Simulation summary

When MnRhSn (P6₃/mmc) is calculated with r2SCAN, the mean Bader charge (Mn) is 0.72 e, the mean Bader charge (Rh) is -1.01 e and the mean Bader charge (Sn) is 0.30 e.
We ran r²SCAN+rVV10 on CrSbS2 (Pc) and found that its nearest neighbours (Cr–S) is 2.36 Å and its nearest neighbours (Sb–S) is 2.63 Å.
When PaPu₂ZrN₄ (P2/m) is calculated with r2SCAN, the states at Fermi level with spin-orbit coupling is 0.33 per eV per atom.
We ran r²SCAN+rVV10 on Rb2SeBr4Cl2 (I4/mmm) and found that its band centre from the valence band top (filled shells, Cl 3p) is -1.84 eV.
We ran r2SCAN on Sr2Pt2Ga (Immm) and found that its colour CIELAB (L*) is 76, its colour CIELAB (a*) is -3, its colour CIELAB (b*) is 7 and its colour CIELAB (C*) is 8.
We ran r2SCAN on LiCrHfS₄ (Imma) and found that its electron density of states mass is 0.81 m_e, its effective density of conduction states at 300 K is 1.8e+19 per cm³, its distance to the next conduction band of its spin is 0.06 eV, its hole mass is 2.2 m_e, its hole density of states mass is 5.2 m_e and its effective density of valence states at 300 K is 3e+20 per cm³.
We ran r2SCAN on Cu₂PtO₅ (C2/c) and found that its elastic constant (C46) is 1.3 GPa.
When Ba₃Pd₄Sn₄ (Immm) is calculated with r2SCAN, the plasma frequency is 3.45 eV, the rms Fermi velocity is 4.60 ×10⁵ m/s, the resistivity times mean free path is 20.3 ×10⁻¹⁶ Ω m², the lowest plasma frequency is 2.49 eV, the highest plasma frequency is 4.05 eV and the resistivity times mean free path along best axis is 16.0 ×10⁻¹⁶ Ω m².
When Li3MnAl2O6 (P-1) is calculated with r²SCAN+U, the electrons per atom (filled shells, Mn 3d) is 4.9, the band centre from the valence band top (filled shells, Mn 3d) is -3.11 eV, the electrons per atom (filled shells, Al 3p) is 0.7, the band centre from the valence band top (filled shells, Al 3p) is -4.00 eV, the electrons per atom (filled shells, O 2p) is 5.2 and the band centre from the valence band top (filled shells, O 2p) is -2.83 eV.
When SrIrSb₂ (Immm) is calculated with r²SCAN+rVV10, the states at the Fermi level per eV per atom of its element (Sr 4d) is 0.22, the states at the Fermi level per eV per atom of its element (Ir 5d) is 0.40, the states at the Fermi level per eV per atom of its element (Sb 5s) is 0.029 and the states at the Fermi level per eV per atom of its element (Sb 5p) is 0.30.
When Tc2Ru5Ir (Amm2) is calculated with r2SCAN, the reflectance (450 nm) is 72 %, the reflectance (550 nm) is 69 %, the reflectance (633 nm) is 65 % and the reflectance (650 nm) is 64 %.
When LiHgSBr (Pmma) is calculated with r²SCAN+rVV10, the quadrupole coupling size (S) is 24.3 MHz and the highest NQR line (S) is 12.5 MHz.
When La₄GeBiS₂ (P2/m) is calculated with r²SCAN+rVV10, the quadrupole coupling size (Bi) is 50.9 MHz and the highest NQR line (Bi) is 7.85 MHz.
We ran r²SCAN+rVV10 on Sb₂O₃ (antimony sesquioxide) (C2/m) and found that its electron mass (at 10° from the normal to the bc plane) is 0.25 m_e and its electron mass (across that direction) is 0.80 m_e.
When YScFe10 (Pmmm) is calculated with r2SCAN, the electrons per atom (filled shells, Y 4d) is 2.3, the band centre from the Fermi level (filled shells, Y 4d) is -2.18 eV, the electrons per atom (filled shells, Sc 3d) is 1.9, the band centre from the Fermi level (filled shells, Sc 3d) is -1.83 eV, the electrons per atom (filled shells, Fe 3d) is 6.8 and the band centre from the Fermi level (filled shells, Fe 3d) is -2.34 eV.
When NiVO₄ (Cm) is calculated with r²SCAN+U, the nearest neighbours (V–O) is 1.71 Å and the nearest neighbours (Ni–O) is 1.87 Å.
When La₃Ni₈Ag (R3m) is calculated with r2SCAN, the resistivity times mean free path along worst axis is 34.2 ×10⁻¹⁶ Ω m².
We ran r2SCAN on beta-Ta (P42/mnm) and found that its states at the Fermi level is 0.70 per eV per atom.
When MnCl₂ (manganous chloride) (P3̄m1) is calculated with r²SCAN+U+rVV10, the quadrupole coupling size (Cl) is 4.59 MHz and the highest NQR line (Cl) is 2.29 MHz.
We ran r²SCAN+U on Tl2CoGeO6 (R3) and found that its hole mass (in the ab plane) is 2.3 m_e and its hole mass (along c) is 4.1 m_e.
When MnFe₂AuN (P4/mmm) is calculated with r2SCAN, the unscreened plasma energy of free electrons is 3.15 eV, the least unscreened plasma energy over polarisations is 3.09 eV, the lowest plasmon is 21.20 eV, the sunlight absorbed by an opaque piece is 49 %, the daylight through a 10 nm film is 27 % and the width of hyperbolic range is 0.00 eV.
We ran r2SCAN on PuAu₂Si₂ (I4/mmm) and found that its electrons per atom (filled shells, Pu 6d) is 2.5, its band centre from the Fermi level (filled shells, Pu 6d) is -3.70 eV, its electrons per atom (filled shells, Pu 5f) is 5.5, its band centre from the Fermi level (filled shells, Pu 5f) is -0.87 eV, its electrons per atom (filled shells, Au 5d) is 9.5 and its band centre from the Fermi level (filled shells, Au 5d) is -5.65 eV.
We ran r2SCAN on Zr₅Pb₃Se (P6₃/mcm) and found that its shear modulus is 63.6 GPa, its Young's modulus is 160 GPa, its Poisson ratio is 0.26, its density is 9.55 g/cm³, its hydrostatic bulk modulus is 109 GPa and its universal anisotropy index is 0.07.
When FeRh₂Ir₈ (C2/m) is calculated with r2SCAN, the elastic constant (C46) is 0.3 GPa.
When FePtO2 (R-3m) is calculated with r²SCAN+U, the computed band gap with spin-orbit coupling is 0.00 eV.
We ran r2SCAN on V3Co5 (Cmmm) and found that its nearest neighbours (V–Co) is 2.36 Å and its nearest neighbours (Co–Co) is 2.43 Å.
When Ag₃TeBr₂Cl₆ (C2/m) is calculated with HSE06, the sizes of the largest moments within atomic spheres (Br) is 0.15 μB and the sizes of the largest moments within atomic spheres (Ag) is 0.14 μB.
We ran r²SCAN shifted to the HSE06 gap on Ca₂P₆O₁₇ (P2₁) and found that its refractive index at long wavelengths is 1.51, its electronic permittivity is 2.28, its refractive index at 589 nm is 1.52, its birefringence at long wavelengths is 0.029, its birefringence at 589 nm is 0.030 and its Abbe number is 80. When Ca2P6O17 (phase not stated) is measured, the refractive index is 1.513 (at 589 nm, greatest principal value).
We ran HSE06 on NaCe₃S₆ (Cmc2₁) and found that its computed band gap is 0.56 eV.
We ran r2SCAN on Pb₅Ge₃O₁₁ (PGO) (P3) and found that its energy above hull is 0.0 meV/atom, its cohesive energy is 4.57 eV/atom, its density is 7.25 g/cm³ and its formation energy with spin-orbit coupling is -1.487 eV/atom. Experiment gives Pb5Ge3O11 (P3) a density of 7.33 g/cm³ (single crystal).
When PrRhGe (Pnma) is calculated with r2SCAN, the density is 8.62 g/cm³.
We ran r2SCAN on Cu(O₂)(SeO₃) (P2₁2₁2₁) and found that its electron density of states mass is 9.7 m_e, its effective density of conduction states at 300 K is 7.6e+20 per cm³, its distance to the next conduction band of its spin is 0.00 eV, its hole mass is 7.3 m_e, its hole density of states mass is 13 m_e and its effective density of valence states at 300 K is 1.2e+21 per cm³.